Computed values

Task: estimate the r²SCAN result for an atomically thin sheet of ordered W0.5Mo0.5Se2.
Answer: electron affinity (EA) 3.89 eV

Q: What does PBE give for an atomically thin sheet of W2MoS3Se3 (remark: doubtful)?
A: The electron affinity (EA) is 3.97 eV.

Q: What does PBEsol give for an atomically thin sheet of SnSSe (remark: doubtful)?
A: The electron affinity (EA) is 5.76 eV.

Q: What does LDA give for a sheet of TiO2?
A: The electron affinity (EA) is 5.84 eV.

Task: estimate the PBE+SOC result for an atomically thin sheet of HfSSe.
Answer: electron affinity (EA) 5.13 eV

Task: estimate the r²SCAN result for an atomically thin sheet of ZnO.
Answer: electron affinity (EA) 3.09 eV

Q: What does r²SCAN give for an atomically thin sheet of ordered InTe0.5Se0.5 (biaxial in-plane strain ε = -1%)?
A: The electron affinity (EA) is 3.67 eV.

Q: What does revPBE give for an atomically thin sheet of HfSnO4?
A: The electron affinity (EA) is 5.25 eV.